transition-state theory on RPBE with r2SCAN+rVV10's prefactor gives a lone Bi ad-atom on Al(110) (remark: the same calculation in r2SCAN+rVV10 missed its lab check on barriers; the prefactor is assumed, and may be tenfold off) an adatom-surface atom exchange rate per path at 25 °C of 16 s⁻¹, an adatom-surface atom exchange rate per path at 100 °C of 2400 s⁻¹, an adatom-surface atom exchange rate per path at 250 °C of 720000 s⁻¹ and an adatom-surface atom exchange rate per path at 400 °C of 1.7e+07 s⁻¹. transition-state theory on RPBE predicts that a single W adatom on Cu(100) with Ru in a quarter of its top layer (remark: not checked against measurements; the adatom is metastable, as it's lower once it enters or rearranges the surface; the slab's magnetism may be an artefact; the added element's arrangement is assumed; the prefactor is assumed, and may be tenfold off) has an adatom-surface atom exchange rate per path at 25 °C of 4e+07 s⁻¹, an adatom-surface atom exchange rate per path at 100 °C of 5.6e+08 s⁻¹, an adatom-surface atom exchange rate per path at 250 °C of 1.2e+10 s⁻¹ and an adatom-surface atom exchange rate per path at 400 °C of 7.1e+10 s⁻¹.